Calculated properties

compound	space group	case	method	result	lab value
NaRa3Ti5Ta3O21	Cmc21	-	Boltzmann equation in r2SCAN	proportion of κ$_{L}$ due to wave-like phonon tunnelling at 300 K (Boltzmann equation, r2SCAN) 60.19 %; mean fractional phonon linewidth at T = 300 K from r²SCAN Boltzmann transport calculations 6.38 %	-
GaAl$_{2}$N$_{3}$	Cm, monoclinic	-	AMSET without the carriers' screening of phonons (r2SCAN's bands fitted to HSE06's, with spin-orbit coupling)	μ$_{p}$ at 600 K from AMSET 7 cm2/V·s; (S²σ)_max for hole doping (AMSET, T = 600 K) 9.7 μW/(cm K²); AMSET-predicted Seebeck coefficient α at n$_{h}$ = 10¹⁹ cm⁻³ and T = 600 K 502 uV/K; p-type zT_max at 600 K for an assumed κ$_{lat}$ 0.46; hole mobility μ$_{h}$ at 600 K along the second-highest-mobility axis (AMSET) 7 cm2/V·s; hole POP scattering rate at 600 K (undoped crystal) 106.9 per ps	-
VB	Pnma, orthorhombic	spin-orbit: if heavy	phonons alone in r2SCAN, at 300 K	r2SCAN electron-phonon resistivity at 300 K, SOC-corrected where applicable 11.44 μΩ cm; electron MFP at 300 K (r²SCAN, incl. SOC correction if any) 16.2 nm	-
Y$_{3}$N$_{2}$(01$\bar{1}$5) slab	R$\bar{3}$m, rhombohedral	-	r2SCAN meta-GGA	electron work function 2.6 eV	-
wurtzite ZnS	-	-	HSE06 hybrid DFT	enthalpy of formation -1.0 eV atom⁻¹	ZnS (sphalerite, F-43m): formation enthalpy -206 kJ/mol (298 K)
AgGaGeSe$_{4}$	I$\bar{4}$, tetragonal	-	r2SCANh	high-frequency dielectric constant ε$_{∞}$ 6.93; wavenumber of the lowest optical phonon at the Γ point 49 cm-1; frequency of the highest optical mode at the Γ point (LO–TO splitting included) 294 cm-1	-
Ir$_{2}$TiAl	I4/mmm, tetragonal	-	r2SCAN meta-GGA	calculated electronic band gap 0.0 eV	-
MgPt5P	P4/mmm	-	r2SCAN, Reuss's bound at 300 K	B$_{R}$ (300 K, r2SCAN) 207.4 GPa	-